Calculated properties

Be2SnGeP4(100) slab (No. 82), film 13.2 angstroms in thickness / vdW-DF2 (remark: doubtful: the cells may differ in a second way, such as a distortion that only some of them made, so their differences needn't come from the stated change) / conduction band minimum below the vacuum level: 5.15 eV
Sn3S2Se4, two-dimensional crystal / r2SCAN+D3(BJ) / conduction band minimum below the vacuum level: 5.17 eV
Hf3S2Se3Te (No. 8), two-dimensional crystal, thickness 1 layer / r2SCAN+SOC / conduction band minimum below the vacuum level: 4.83 eV
CdZnS2(110) slab (No. 31), film 10.2 angstroms in thickness / rev-vdW-DF2 / conduction band minimum below the vacuum level: 4.24 eV
sodium cyanamide(100) slab (No. 12), film 9.5 angstroms in thickness / DFT (PBEsol) / conduction band minimum below the vacuum level: 1.74 eV
InGa3N2As2 (Cm), (010) surface, 9.0 Å film / DFT-LDA / conduction band minimum below the vacuum level: 4.52 eV
CaZrV2O8 (I-4m2), (100) surface, 7.0 Å film / SG4 / conduction band minimum below the vacuum level: 4.45 eV
Mo2SSe2Te (No. 8), two-dimensional crystal, 4L / HISS (remark: doubtful) / conduction band minimum below the vacuum level: 4.02 eV